At the LDA level, Cd2Zn4S5Se in R3m, no. 160 (remark: doubtful: it includes the strain energy of another functional's geometry) shows a ΔEf of -0.74 eV/atom.